Formula & System & Theory & Remark & Result \\
\hline
NH$_{2}$ on the (0001) surface of ruthenium precovered with 7.9 oxygen atoms per nm² & simulation cell of 1.02 nm² in the surface plane & rev-vdW-DF2 & this method missed its lab check on clean surfaces & formation energy (reference species: NH$_{3}$(g), H$_{2}$(g)) -0.45 eV; coverage-induced change in adsorption energy from the clean surface (positive if weaker) 0.30 eV \\
cyclo[C(CC)CCHCHCHCH] adsorbed on Mo(111) & - & RPBE//rev-vdW-DF2 & the same calculation in rev-vdW-DF2 missed its lab check & formation energy (reference species: CH$_{4}$(g), H$_{2}$(g)) 9.67 eV \\
OH on the (111) surface of rhodium precovered with 6.0 oxygen atoms per nm² & simulation cell of 1.01 nm² in the surface plane & rev-vdW-DF2 & this method missed its lab check on clean surfaces & formation energy (reference species: H$_{2}$O(g), H$_{2}$(g)) 0.36 eV; coverage-induced change in adsorption energy from the clean surface (positive if weaker) 0.38 eV \\
F-doped amorphous In-Zn-O (one F_O, In:Zn = 5:1) & fourfold oxygen site, In–O bonds of 2.08, 2.17, 2.28 and 2.29 Å before substitution, ε$_{F}$ at the CBM, ½F$_{2}$ and ½O$_{2}$ as references & HSE06 & a learned potential made the glass; not checked against measurements; one site in one model; in a larger cell the conduction band may take its electrons & E^f (q = -1) -0.12 eV \\